According to DFT (PBEsol), cubic Cs2AgRhF6 (Fm-3m, No. 225) has a K0 of 53 GPa.
According to HSE06 hybrid DFT, monoclinic RbKGe2H6 (Pm, No. 6) has a K0 of 11 GPa.
According to r2SCAN meta-GGA, tetragonal Fe2CrCSn (P4/mmm, No. 123) (remark: doubtful) has a K0 of 135 GPa.
At the DFT (PBEsol) level, tetragonal Ti5WMn4 (P4/mmm, No. 123) shows a K0 of 201 GPa.
According to EAM (force field), monoclinic Fe3Pd8 (C2/m, No. 12) has a K0 of 198 GPa.
At the PET-MAD-S 1.6 (machine-learned potential) level, Cu2Al (Immm) (remark: doubtful: it relaxed to a cell whose proportions differ from the given one's by over 8%) shows a K0 of 130 GPa.
According to SevenNet-l3i5 (machine-learned potential), monoclinic La2V2C3 (C2/m, No. 12) has a K0 of 106 GPa.
According to PET-OMAD-S (machine-learned potential), rhombohedral HfNb2WC4 (R3m, No. 160) has a K0 of 280 GPa.
At the r2SCAN meta-GGA level, rhombohedral SnSi5 (R32, No. 155) shows a K0 of 84 GPa.
At the MACE-MPA-0 (machine-learned potential) level, hexagonal Pd2BiTe (P-6m2, No. 187) shows a K0 of 82 GPa.
At the r2SCAN meta-GGA level, triclinic Sr2Se3 (P-1, No. 2) shows a K0 of 42 GPa.
According to MACE-MPA-0 (machine-learned potential), monoclinic RuAgCu2 (P2/m, No. 10) has a K0 of 148 GPa.
At the MACE-MPA-0 (machine-learned potential) level, tetragonal MgCo2B2 (I4/mmm, No. 139) shows a K0 of 166 GPa.
According to MACE-MPA-0+D3(BJ) (machine-learned potential), monoclinic Be2Br3I (Cm, No. 8) has a K0 of 10 GPa.
At the DFT (PBEsol) level, hexagonal V4C2GaSn (P-6m2, No. 187) shows a K0 of 181 GPa.
According to HSE06 hybrid DFT, hexagonal MoC (P-6m2, No. 187) (fixed VC cell) has a K0 of 600 GPa.